An O atom (bonded to 1 In and 3 Zn; 2.78 Å from the defect) at interstitial H (charge -1; as H on metal; nearest metals Zn at 1.7 Å, Zn at 1.7 Å, Zn at 2.7 Å, In at 2.9 Å and Zn at 3.0 Å) in amorphous In-Ga-Zn-O (In:Ga:Zn = 1:1:2) was studied in r2SCAN (remark: not checked against measurements; a learned potential made the glass; usually not the lowest form at this charge; without the cell's charged background, about 0.2 eV higher per unit of positive charge; with the core hole its sign may differ), where its initial-state O 1s core-level shift (CLS) from the mean O binding energy in the defect-free film equals -0.28 eV and its O 1s binding energy shift without final-state effects, relative to the same atom in the absence of the defect equals -0.16 eV.
Within harmonic transition-state theory on r²SCAN+rVV10//rev-vdW-DF2, the reaction PH* → H* + P* on Al-terminated θ-CuAl2(001) (remark: the same calculation in rev-vdW-DF2 missed its lab check on barriers) is found to have a log10(kf/s⁻¹) at 200 °C of 8.4, a log10(kf/s⁻¹) at 300 °C of 9.2, a log10(kf/s⁻¹) at 400 °C of 9.7 and a log10 of the reverse rate constant in s⁻¹ at 300 °C, per site at unit coverages of 6.8.
Within LAK on r²SCAN geometries, an O atom (bonded to 2 Ga and 1 Zn; to 2 Ga and 2 Zn without the defect; 2.44 Å from the defect) at an O vacancy holding one H (charge -1; as H on metal; the missing O was bonded to 1 In, 1 Ga and 2 Zn; nearest metals Zn at 1.6 Å, In at 2.0 Å, In at 2.2 Å, Zn at 2.3 Å and Ga at 3.0 Å) in amorphous In-Ga-Zn-O (In:Ga:Zn = 4:2:3) (remark: such values missed their lab check; a learned potential made the glass; it may ionize in a larger cell; metals trap two of the electrons, and in HSE06 such forms are almost never as stable as charge +1) is found to have a NQCC C_Q for ¹⁷O of 4.44 MHz.
Within HSE06, N_O in amorphous In-Ga oxide (In:Ga = 1:2) (site: O, original bonds: O–Ga 1.94 Å, O–Ga 1.97 Å, O–In 2.19 Å) (remark: a learned potential made the glass; not checked against measurements, and a related check on crystals missed; one site in one model) is found to have a transition level ε(+/-) measured from the VBM of 1.98 eV.
the gas-phase reaction TiH(NEtMe)3 → Ti(NEtMe)2 + HNEtMe was studied in r²SCAN-D4//PBE0-D3(BJ) (remark: not checked against measurements; the saddle lies below the separated products; the program warned about an electronic state; the products need a change of spin), where its one-step activation enthalpy at 298 K equals 203.6 kJ mol⁻¹.
The point defect W(Mo) in MoSi2 (molybdenum silicide) [I4/mmm] was studied in PBEsol + defect scattering theory (remark: not checked against measurements; only the initial slope, as a whole at.% may add far less; spin-orbit coupling would change it), where its average residual resistivity per at.% over crystal directions, dilute limit equals 0.557 μΩ cm per at.%.
gas-phase Ru(OH)3⁺ production via e⁻ + Ru(OH)4 → Ru(OH)3⁺ + OH + 2e⁻ was studied in CCSD(T)//ωB97X-D3(BJ) (remark: not checked against measurements), where its 0 K thermochemical limit for the reaction equals 11.43 eV.
Within r²SCAN-D4/SMD//B3LYP-D4, hydrolysis of the Si–N bond in the silicon nitride cluster model Si(NH2)2(OH)-NH2 by water in aqueous solution (model with 3 extra explicit waters, reacting associatively in pure water) (remark: this method missed its lab check; the change with temperature is unreliable; ωB97M-V's Si-N barriers are far below those from measured etch rates) is found to have a log₁₀(k_TST/s⁻¹) per bond (pure H₂O, 80 °C) of 5.7 and a log₁₀(k_TST/s⁻¹) per bond (pure H₂O, 160 °C) of 5.4.
Si-Ge bond breaking by H2O in the water-solvated SiHF2-GeH3 cluster model of SiGe (model with 3 extra explicit waters, reacting associatively in pure water) was studied in PBE0-D3(BJ)/SMD//B3LYP-D4 (remark: this method missed its lab check), where its relative Gibbs energy of the pre-reactive complex (25 °C, separated reactants as zero) equals 22.6 kJ mol⁻¹, its first transition-state Gibbs energy referenced to infinitely separated reactants (silicon–oxygen bond formation and 2 hydrogen transfers, 25 °C) equals 43.2 kJ mol⁻¹, its Gibbs free energy of the intermediate (adduct) relative to the separated reactants at 25 °C equals 23.6 kJ mol⁻¹, its ΔG(separated reactants → TS2) for Si–Ge bond cleavage with 2 transfers of H at 25 °C equals 65.1 kJ mol⁻¹ and its free energy of the product complex with respect to the isolated reactants at 25 °C equals -77.8 kJ mol⁻¹.
Within ωB97M-V//ωB97X-D3(BJ), the gas-phase dissociation SbH2(iPr)⁺ → SbH2 + iPr⁺ (remark: not checked against measurements) is found to have a reaction energy for dissociation at 0 K of 1.00 eV.
Within r²SCAN+rVV10, a free-standing HfO2 slab (parent phase: polar orthorhombic Pca21, orientation: (101), cation layers: 8) (P ∥ c, 2 × (O → 2 F) per face, 36 Å² cell) (remark: not checked against measurements; it may have no barrier to the lower form; only metastable) is found to have an average cation Bader charge in cation layer 7 (counted from the positive polar surface) of 2.69 e and an average cation Bader charge in cation layer 8 (counted from the positive polar surface) of 2.70 e.
CoBe12 [I4/mmm] (r2SCAN structure) was studied in r2SCAN, where its mean Fermi velocity vF equals 5.92 ×10⁵ m/s.